Relaxed structures from a DFT study of interstitial C at the threading edge (a-type) dislocation in AlN (P63mc)

They can include metastable forms and reference structures, such as a clean host or a free molecule. Learned potentials proposed many of the starting structures, and made any amorphous part.

The defect in the dipole's cell (Al340CN340, charge -2), relaxed in r2SCAN:
681
Lattice="26.4386 0 -0.0002 1.6211 26.9622 -0.0001 0 0 9.9566" pbc="T T T"
Al 19.318 16.44 0.008
Al 16.416 16.683 0.006
Al 13.472 16.869 0.002
Al 18.078 19.336 0.03
Al 15.091 19.52 0.01
Al 12.047 19.636 -0.001
Al 16.984 22.098 0.014
Al 18.82 24.608 0.012
Al 20.948 19.043 0.055
Al 20.262 21.903 0.096
N 23.565 18.953 1.739
N 8.979 9.056 1.825
N 23.664 13.595 1.85
N 22.186 16.223 1.831
N 25.079 16.413 1.816
N 1.526 16.693 1.847
N 26.358 19.338 1.812
N 2.878 19.521 1.848
N 24.258 21.868 1.781
N 27.446 22.072 1.839
N 18.924 0.188 1.902
N 22.196 0.161 1.893
N 25.51 0.28 1.886
N 2.392 0.442 1.888
N 15.604 0.359 1.906
N 12.287 0.55 1.905
N 5.708 0.604 1.894
N 8.996 0.661 1.901
N 20.574 2.821 1.895
N 23.812 2.839 1.892
N 17.329 2.894 1.902
N 0.654 2.951 1.891
N 3.97 3.117 1.894
N 14.03 3.064 1.904
N 7.329 3.312 1.901
N 10.679 3.284 1.905
N 19.011 5.512 1.896
N 22.191 5.481 1.891
N 25.381 5.53 1.89
N 15.807 5.625 1.904
N 2.173 5.661 1.895
N 12.529 5.837 1.911
N 5.47 5.878 1.905
N 8.98 6.247 1.934
N 20.658 8.183 1.885
N 23.723 8.187 1.881
N 17.613 8.272 1.89
N 26.777 8.287 1.879
N 14.623 8.449 1.888
N 3.335 8.478 1.876
N 11.747 8.726 1.864
N 6.204 8.766 1.855
N 19.205 10.943 1.881
N 22.188 10.88 1.872
N 25.174 10.946 1.866
N 1.681 11.134 1.868
N 16.264 11.122 1.887
N 4.584 11.384 1.867
N 13.363 11.359 1.881
N 7.482 11.622 1.858
N 10.475 11.611 1.864
N 20.709 13.6 1.867
N 17.793 13.794 1.885
N 26.585 13.788 1.851
N 3.053 14.035 1.862
N 14.887 14.025 1.888
N 5.982 14.239 1.866
N 11.966 14.231 1.879
N 8.976 14.306 1.871
N 19.305 16.443 1.883
N 16.411 16.697 1.894
N 4.469 16.884 1.861
N 13.473 16.882 1.888
N 7.466 16.981 1.872
N 10.482 16.98 1.881
N 20.882 19.073 1.867
N 18.025 19.358 1.905
N 15.064 19.53 1.897
N 5.909 19.633 1.868
N 12.037 19.639 1.89
N 8.975 19.674 1.881
N 20.057 21.951 1.899
N 16.915 22.099 1.911
N 4.208 22.224 1.867
N 7.391 22.313 1.881
N 10.562 22.324 1.891
N 13.733 22.251 1.9
N 22.178 24.41 1.906
N 18.783 24.633 1.918
N 25.56 24.566 1.872
N 2.447 24.743 1.875
N 15.48 24.806 1.907
N 5.73 24.892 1.884
N 12.218 24.939 1.9
N 8.981 24.969 1.893
Al 22.689 20.617 2.103
Al 23.676 15.372 2.445
Al 26.584 15.582 2.445
Al 25.03 18.195 2.417
Al 1.44 18.496 2.437
Al 25.89 21.098 2.403
Al 2.64 21.298 2.437
Al 27.261 23.842 2.439
Al 18.943 1.989 2.477
Al 22.192 1.961 2.472
Al 15.651 2.149 2.482
Al 25.471 2.067 2.47
Al 2.34 2.228 2.471
Al 5.675 2.404 2.474
Al 12.326 2.351 2.481
Al 9 2.472 2.478
Al 20.594 4.615 2.478
Al 23.793 4.633 2.475
Al 0.583 4.739 2.475
Al 17.388 4.688 2.482
Al 3.858 4.901 2.478
Al 14.134 4.852 2.487
Al 7.229 5.105 2.497
Al 10.795 5.07 2.509
Al 19.108 7.307 2.484
Al 22.192 7.276 2.479
Al 25.281 7.325 2.477
Al 16.052 7.418 2.489
Al 1.908 7.45 2.479
Al 4.901 7.64 2.483
Al 13.059 7.606 2.492
Al 7.713 7.941 2.494
Al 10.224 7.912 2.494
Al 20.681 9.976 2.48
Al 23.699 9.98 2.473
Al 17.684 10.069 2.486
Al 26.7 10.083 2.472
Al 3.213 10.276 2.473
Al 14.736 10.251 2.486
Al 6.11 10.538 2.474
Al 11.835 10.507 2.481
Al 8.975 10.756 2.476
Al 19.206 12.733 2.482
Al 22.187 12.666 2.469
Al 25.171 12.735 2.461
Al 1.664 12.933 2.462
Al 16.278 12.924 2.487
Al 4.573 13.173 2.468
Al 13.368 13.153 2.485
Al 7.492 13.373 2.478
Al 10.455 13.364 2.483
Al 20.701 15.378 2.474
Al 17.798 15.594 2.49
Al 3.045 15.833 2.458
Al 14.894 15.825 2.49
Al 5.986 16.016 2.471
Al 11.956 16.009 2.486
Al 8.973 16.078 2.479
Al 22.189 17.981 2.453
Al 19.404 18.255 2.481
Al 16.505 18.5 2.498
Al 4.414 18.672 2.458
Al 13.528 18.671 2.489
Al 7.448 18.764 2.471
Al 10.498 18.764 2.481
Al 18.502 21.124 2.483
Al 15.292 21.312 2.484
Al 5.816 21.417 2.458
Al 12.131 21.425 2.479
Al 8.977 21.46 2.471
Al 20.419 23.628 2.493
Al 23.921 23.595 2.454
Al 17.099 23.879 2.482
Al 4.116 24.005 2.454
Al 13.823 24.039 2.48
Al 7.368 24.101 2.466
Al 10.592 24.113 2.475
Al 22.179 26.236 2.469
Al 25.496 26.347 2.46
Al 18.853 26.407 2.483
Al 2.381 26.523 2.461
Al 15.536 26.597 2.48
Al 5.697 26.681 2.466
Al 12.244 26.737 2.477
Al 8.981 26.766 2.472
C 22.806 20.79 4.053
N 7.684 7.848 4.345
N 10.256 7.826 4.348
N 8.974 10.725 4.333
N 25.184 12.709 4.346
N 23.684 15.331 4.323
N 26.598 15.556 4.332
N 3.06 15.809 4.347
N 22.167 17.901 4.304
N 25.035 18.165 4.288
N 1.449 18.474 4.328
N 25.941 21.114 4.321
N 18.937 2.02 4.389
N 22.194 1.994 4.383
N 25.479 2.106 4.378
N 15.645 2.177 4.394
N 2.346 2.263 4.381
N 5.681 2.434 4.389
N 12.317 2.381 4.397
N 8.998 2.498 4.394
N 20.594 4.631 4.382
N 17.389 4.705 4.388
N 23.794 4.652 4.379
N 0.582 4.761 4.378
N 3.856 4.925 4.384
N 14.134 4.872 4.394
N 7.24 5.135 4.395
N 10.768 5.108 4.399
N 19.111 7.304 4.376
N 22.192 7.276 4.372
N 25.277 7.324 4.369
N 1.895 7.443 4.366
N 16.064 7.408 4.378
N 4.869 7.615 4.362
N 13.088 7.58 4.372
N 17.675 10.049 4.374
N 20.677 9.961 4.368
N 23.701 9.966 4.362
N 26.707 10.066 4.359
N 14.727 10.227 4.376
N 3.219 10.254 4.361
N 6.115 10.508 4.353
N 11.83 10.477 4.364
N 22.185 12.64 4.354
N 19.189 12.702 4.368
N 1.681 12.908 4.352
N 16.256 12.893 4.376
N 4.589 13.148 4.355
N 13.35 13.127 4.374
N 10.445 13.342 4.359
N 7.5 13.351 4.353
N 20.678 15.331 4.351
N 17.767 15.552 4.377
N 14.873 15.798 4.381
N 5.997 15.999 4.356
N 11.943 15.991 4.372
N 8.972 16.064 4.364
N 19.324 18.177 4.361
N 16.479 18.474 4.39
N 4.421 18.661 4.353
N 13.515 18.659 4.383
N 7.451 18.758 4.365
N 10.495 18.757 4.375
N 18.444 21.117 4.42
N 2.657 21.308 4.353
N 15.28 21.316 4.4
N 5.823 21.425 4.366
N 12.128 21.431 4.387
N 8.979 21.468 4.377
N 20.427 23.694 4.416
N 23.949 23.747 4.363
N 17.084 23.91 4.404
N 27.279 23.887 4.358
N 4.127 24.033 4.368
N 7.372 24.121 4.377
N 10.591 24.132 4.385
N 13.816 24.061 4.394
N 22.171 26.29 4.387
N 18.847 26.439 4.4
N 25.513 26.413 4.374
N 2.393 26.565 4.373
N 15.525 26.63 4.397
N 5.705 26.713 4.379
N 8.983 26.791 4.385
N 12.239 26.763 4.391
Al 23.498 19.077 4.813
Al 12.543 5.841 4.947
Al 5.453 5.886 4.938
Al 8.978 6.3 4.865
Al 8.977 8.998 4.946
Al 26.589 13.784 4.946
Al 22.185 16.215 4.947
Al 25.061 16.425 4.926
Al 1.517 16.686 4.934
Al 26.31 19.338 4.907
Al 2.852 19.516 4.942
N 21.561 20.704 4.927
Al 24.172 21.886 4.882
Al 27.424 22.086 4.935
Al 4.197 22.236 4.949
Al 22.186 24.435 4.944
Al 25.555 24.6 4.946
Al 2.438 24.765 4.946
Al 18.923 0.202 4.963
Al 22.198 0.175 4.952
Al 25.509 0.307 4.953
Al 15.611 0.37 4.971
Al 2.389 0.467 4.955
Al 5.707 0.624 4.958
Al 12.29 0.567 4.967
Al 8.997 0.676 4.963
Al 20.574 2.832 4.962
Al 17.33 2.908 4.966
Al 23.813 2.855 4.957
Al 0.651 2.974 4.957
Al 3.966 3.14 4.957
Al 14.034 3.08 4.966
Al 7.328 3.334 4.954
Al 10.68 3.308 4.958
Al 19.016 5.518 4.965
Al 22.191 5.489 4.962
Al 25.376 5.541 4.958
Al 15.819 5.631 4.964
Al 2.159 5.673 4.954
Al 20.66 8.181 4.967
Al 23.722 8.187 4.962
Al 17.618 8.264 4.972
Al 26.772 8.284 4.96
Al 14.631 8.433 4.973
Al 3.326 8.465 4.962
Al 6.206 8.73 4.956
Al 11.744 8.692 4.963
Al 19.2 10.932 4.972
Al 22.188 10.875 4.964
Al 25.178 10.941 4.958
Al 1.686 11.123 4.957
Al 16.256 11.105 4.975
Al 13.352 11.338 4.972
Al 4.592 11.365 4.959
Al 7.49 11.595 4.963
Al 10.462 11.583 4.967
Al 20.703 13.588 4.968
Al 23.668 13.591 4.951
Al 17.782 13.775 4.976
Al 3.06 14.021 4.951
Al 14.876 14.006 4.976
Al 5.99 14.224 4.96
Al 11.954 14.213 4.973
Al 8.974 14.292 4.966
Al 19.299 16.419 4.976
Al 16.409 16.681 4.982
Al 4.466 16.874 4.953
Al 13.469 16.869 4.979
Al 7.464 16.974 4.964
Al 10.478 16.972 4.972
Al 20.851 18.968 4.997
Al 18.045 19.336 4.996
Al 15.075 19.522 4.987
Al 5.899 19.632 4.958
Al 12.041 19.636 4.977
Al 8.973 19.674 4.968
Al 20.149 21.887 5.022
Al 16.941 22.106 4.99
Al 7.388 22.323 4.96
Al 10.565 22.332 4.969
Al 13.744 22.259 4.979
Al 18.81 24.62 4.976
Al 15.491 24.819 4.975
Al 5.726 24.911 4.955
Al 8.981 24.984 4.962
Al 12.222 24.953 4.969
N 23.426 19.118 6.723
N 11.747 8.726 6.843
N 6.203 8.766 6.833
N 8.979 9.057 6.803
N 25.172 10.949 6.845
N 1.678 11.14 6.847
N 4.582 11.385 6.845
N 7.482 11.622 6.837
N 10.474 11.611 6.842
N 20.706 13.597 6.845
N 23.66 13.599 6.828
N 26.575 13.805 6.833
N 3.049 14.039 6.84
N 5.98 14.24 6.844
N 8.975 14.306 6.85
N 22.175 16.217 6.806
N 25.044 16.455 6.804
N 1.513 16.701 6.822
N 4.463 16.885 6.84
N 26.314 19.353 6.787
N 2.855 19.52 6.83
N 5.901 19.632 6.848
Al 21.974 20.598 6.787
N 24.102 21.878 6.793
N 27.408 22.068 6.839
N 18.921 0.188 6.88
N 22.195 0.163 6.869
N 15.608 0.349 6.885
N 25.51 0.281 6.867
N 2.391 0.441 6.867
N 12.289 0.548 6.884
N 5.707 0.603 6.873
N 8.996 0.66 6.88
N 20.573 2.821 6.873
N 23.813 2.84 6.87
N 17.328 2.893 6.879
N 0.654 2.952 6.87
N 3.97 3.117 6.873
N 14.031 3.06 6.883
N 7.329 3.312 6.88
N 10.68 3.283 6.883
N 19.01 5.512 6.874
N 22.19 5.481 6.869
N 25.382 5.531 6.868
N 15.807 5.624 6.882
N 2.173 5.662 6.873
N 12.529 5.836 6.89
N 5.47 5.879 6.883
N 8.98 6.247 6.913
N 20.658 8.182 6.864
N 23.723 8.188 6.859
N 17.613 8.271 6.868
N 26.776 8.288 6.857
N 14.623 8.448 6.867
N 3.334 8.48 6.855
N 19.204 10.941 6.859
N 22.188 10.88 6.85
N 16.263 11.121 6.865
N 13.362 11.359 6.859
N 17.791 13.79 6.864
N 14.886 14.024 6.866
N 11.965 14.231 6.858
N 19.297 16.436 6.86
N 16.408 16.696 6.872
N 13.471 16.883 6.867
N 7.463 16.981 6.851
N 10.48 16.981 6.859
N 20.817 19.028 6.874
N 18.019 19.35 6.881
N 15.061 19.532 6.875
N 12.036 19.64 6.868
N 8.972 19.674 6.86
N 20.2 21.868 6.947
N 16.945 22.093 6.898
N 4.196 22.221 6.851
N 7.388 22.312 6.861
N 10.563 22.323 6.871
N 13.74 22.25 6.882
N 22.165 24.428 6.868
N 18.8 24.6 6.892
N 25.557 24.572 6.86
N 2.443 24.74 6.856
N 15.485 24.801 6.887
N 5.729 24.89 6.863
N 12.219 24.938 6.879
N 8.98 24.968 6.871
Al 24.923 18.276 7.349
Al 22.192 1.962 7.448
Al 25.471 2.067 7.449
Al 2.34 2.227 7.45
Al 22.186 12.665 7.448
Al 25.167 12.739 7.44
Al 1.657 12.943 7.44
Al 4.57 13.175 7.446
Al 23.665 15.376 7.426
Al 26.56 15.61 7.419
Al 3.033 15.838 7.434
Al 5.981 16.017 7.448
Al 22.172 17.967 7.406
Al 1.399 18.503 7.411
Al 4.399 18.673 7.436
Al 7.443 18.764 7.449
Al 25.781 21.104 7.359
Al 2.615 21.297 7.417
Al 5.81 21.416 7.438
Al 23.889 23.615 7.396
Al 27.25 23.841 7.42
Al 4.112 24.004 7.434
Al 7.366 24.1 7.445
Al 22.175 26.244 7.442
Al 25.493 26.351 7.441
Al 2.38 26.521 7.441
Al 5.696 26.68 7.445
Al 18.941 1.989 7.455
Al 15.653 2.143 7.46
Al 12.327 2.349 7.46
Al 5.675 2.403 7.452
Al 9 2.472 7.456
Al 20.594 4.614 7.456
Al 23.793 4.633 7.453
Al 0.583 4.739 7.454
Al 17.388 4.688 7.461
Al 14.134 4.85 7.465
Al 3.858 4.902 7.457
Al 7.229 5.105 7.476
Al 10.795 5.069 7.487
Al 19.107 7.307 7.462
Al 22.192 7.276 7.457
Al 25.281 7.325 7.455
Al 16.052 7.418 7.467
Al 1.908 7.451 7.458
Al 4.9 7.641 7.461
Al 13.059 7.605 7.47
Al 7.713 7.942 7.473
Al 10.223 7.911 7.472
Al 20.681 9.975 7.458
Al 23.699 9.981 7.452
Al 17.683 10.068 7.465
Al 26.699 10.085 7.45
Al 3.211 10.279 7.451
Al 14.735 10.25 7.465
Al 6.109 10.539 7.452
Al 11.835 10.507 7.459
Al 8.974 10.756 7.454
Al 19.205 12.73 7.462
Al 16.276 12.922 7.466
Al 13.367 13.153 7.463
Al 7.49 13.374 7.456
Al 10.454 13.364 7.461
Al 20.694 15.372 7.453
Al 17.791 15.587 7.469
Al 14.891 15.824 7.468
Al 11.954 16.009 7.465
Al 8.97 16.078 7.458
Al 19.358 18.223 7.497
Al 16.496 18.5 7.475
Al 13.525 18.672 7.468
Al 10.496 18.764 7.459
Al 18.528 21.101 7.474
Al 15.305 21.31 7.465
Al 12.134 21.425 7.459
Al 8.976 21.46 7.45
Al 20.445 23.631 7.463
Al 17.104 23.874 7.464
Al 13.826 24.038 7.46
Al 10.593 24.113 7.454
Al 18.86 26.39 7.458
Al 15.538 26.593 7.46
Al 12.245 26.736 7.456
Al 8.981 26.765 7.451
N 24.981 18.203 9.23
N 25.277 7.324 9.347
N 1.894 7.442 9.344
N 4.868 7.615 9.34
N 13.089 7.58 9.35
N 7.683 7.848 9.323
N 10.256 7.826 9.327
N 20.677 9.962 9.347
N 23.701 9.968 9.34
N 26.706 10.067 9.337
N 3.218 10.255 9.338
N 6.114 10.508 9.331
N 11.83 10.477 9.342
N 8.974 10.725 9.312
N 22.185 12.642 9.332
N 19.19 12.706 9.347
N 25.182 12.712 9.324
N 1.678 12.913 9.329
N 4.588 13.149 9.333
N 10.446 13.342 9.337
N 7.5 13.352 9.331
N 20.682 15.338 9.33
N 23.678 15.338 9.302
N 26.588 15.57 9.305
N 3.055 15.811 9.324
N 5.995 16 9.334
N 8.972 16.064 9.342
N 22.171 17.908 9.252
N 1.424 18.476 9.305
N 4.411 18.662 9.33
N 7.448 18.759 9.343
N 25.81 21.091 9.289
N 2.622 21.302 9.329
N 5.814 21.424 9.345
N 23.879 23.674 9.327
N 27.255 23.872 9.336
N 4.118 24.029 9.346
N 18.937 2.019 9.367
N 22.195 1.993 9.36
N 25.474 2.097 9.357
N 15.647 2.174 9.371
N 2.343 2.259 9.359
N 5.68 2.432 9.367
N 12.318 2.379 9.375
N 8.999 2.497 9.372
N 20.594 4.631 9.36
N 17.389 4.705 9.366
N 23.794 4.651 9.357
N 0.581 4.758 9.357
N 3.855 4.924 9.363
N 14.135 4.871 9.372
N 7.24 5.134 9.373
N 10.769 5.107 9.377
N 19.111 7.305 9.355
N 22.192 7.276 9.351
N 16.064 7.408 9.356
N 17.676 10.051 9.353
N 14.729 10.228 9.354
N 16.26 12.899 9.355
N 13.352 13.128 9.352
N 17.783 15.568 9.356
N 14.879 15.8 9.359
N 11.946 15.992 9.35
N 19.39 18.215 9.369
N 16.504 18.477 9.368
N 13.526 18.66 9.362
N 10.497 18.758 9.353
N 18.536 21.1 9.392
N 15.308 21.313 9.377
N 12.135 21.43 9.365
N 8.978 21.467 9.355
N 20.462 23.688 9.384
N 17.1 23.902 9.382
N 7.37 24.12 9.355
N 10.592 24.13 9.363
N 13.821 24.058 9.372
N 22.174 26.289 9.367
N 18.854 26.426 9.374
N 25.494 26.386 9.355
N 2.386 26.556 9.352
N 15.529 26.624 9.375
N 5.702 26.711 9.358
N 8.983 26.79 9.364
N 12.24 26.761 9.37
Al 8.978 6.3 9.843
Al 18.923 0.202 9.943
Al 22.195 0.178 9.934
Al 25.5 0.294 9.931
Al 15.615 0.365 9.948
Al 2.385 0.463 9.933
Al 5.706 0.622 9.936
Al 12.292 0.565 9.946
Al 8.997 0.675 9.941
Al 20.574 2.832 9.941
Al 17.331 2.908 9.944
Al 23.812 2.854 9.937
Al 0.648 2.97 9.935
Al 3.964 3.139 9.935
Al 14.035 3.079 9.944
Al 7.328 3.333 9.932
Al 10.68 3.307 9.936
Al 19.016 5.518 9.943
Al 22.191 5.489 9.94
Al 25.376 5.541 9.936
Al 15.819 5.631 9.942
Al 2.158 5.671 9.932
Al 12.543 5.841 9.925
Al 5.452 5.885 9.916
Al 20.66 8.182 9.945
Al 23.722 8.188 9.941
Al 17.618 8.266 9.95
Al 26.771 8.284 9.939
Al 3.325 8.466 9.94
Al 6.206 8.73 9.934
Al 11.745 8.692 9.941
Al 8.977 8.998 9.924
Al 22.188 10.877 9.942
Al 25.177 10.943 9.936
Al 1.685 11.126 9.934
Al 4.591 11.365 9.937
Al 7.49 11.595 9.941
Al 10.463 11.583 9.945
Al 20.705 13.593 9.947
Al 23.667 13.595 9.93
Al 26.586 13.791 9.921
Al 3.059 14.022 9.929
Al 5.99 14.224 9.938
Al 8.974 14.292 9.944
Al 22.184 16.223 9.93
Al 25.052 16.441 9.892
Al 1.514 16.686 9.913
Al 4.464 16.874 9.93
Al 7.463 16.974 9.941
Al 23.455 19.017 9.883
Al 26.28 19.328 9.884
Al 2.838 19.513 9.917
Al 5.893 19.631 9.934
Al 8.973 19.674 9.945
N 22.299 20.729 9.899
Al 24.047 21.86 9.888
Al 27.37 22.07 9.896
Al 4.18 22.231 9.923
Al 7.384 22.321 9.937
Al 10.568 22.331 9.946
Al 22.176 24.446 9.941
Al 25.527 24.564 9.92
Al 2.426 24.754 9.924
Al 5.722 24.907 9.933
Al 8.981 24.982 9.94
Al 12.225 24.951 9.947
Al 14.631 8.434 9.951
Al 19.201 10.935 9.951
Al 16.258 11.108 9.953
Al 13.353 11.339 9.95
Al 17.787 13.784 9.955
Al 14.877 14.008 9.955
Al 11.954 14.213 9.951
Al 10.48 16.972 9.95
Al 13.757 22.256 9.955
Al 15.498 24.813 9.954
